Computed values

crystal & symmetry & functional & cell volume per atom [Å3/atom] \\
\hline
hexagonal Zr$_3$CN$_2$ & P$\bar{6}$2m & DFT (r2SCAN) & 12.7 \\